Calculated properties

Formula & Symmetry & experiment & Method & Highest longitudinal-optic (LO) polar mode frequency [cm^-1] \\
\hline
C$_{18}$H$_{32}$MnN$_2$O$_8$P$_2$ & P$\bar{1}$, triclinic & - & r2SCAN+rVV10 and HSE06 & 3532 \\
Ag$_2$CdS$_4$Si & I$\bar{4}$2m, tetragonal & - & r2SCAN meta-GGA & 532 \\
cubic strontium difluoride & - & zone-centre LO phonon 384 cm⁻¹ (fluorite, 80 K) & r2SCAN meta-GGA & 388 \\
CrNbO$_6$Sr$_2$ & C2/m, monoclinic & - & r2SCAN+U and HSE06 & 788 \\
LiBF4 & P3121 & - & r2SCAN meta-GGA & 1162 \\
La$_7$Mo$_7$O$_{30}$ & R$\bar{3}$, rhombohedral & - & PBEsol+U & 854 \\
hexagonal YGaO3 & P63cm & - & r2SCAN meta-GGA & 729 \\
MnC6N2H4Br2 & P21 & - & r2SCAN+rVV10 and HSE06 & 3199 \\
FeGa3 & P42/mnm & - & r2SCAN meta-GGA & 380 \\
InGaTeSe & P3m1 & - & r2SCAN and r2SCAN+rVV10 & 252 \\
calcium hexafluoroarsenate & I$\bar{4}$2d, tetragonal & - & r2SCAN meta-GGA & 773 \\
Ba$_2$S$_4$Sn & P2$_1$/c, monoclinic & - & r2SCAN and r2SCAN+rVV10 & 384 \\